formula & symmetry & functional & calculated band gap [eV] \\
\hline
B3N2P & Cm & GGA-PBE & 0.00 \\
WSTe & P63mc & WC & 0.42 \\
MoWTe$_4$ & #51 & rev-vdW-DF2 & 0.76 \\
NaBH4 & P42/nmc & PBEsol+D3(BJ) & 5.88 \\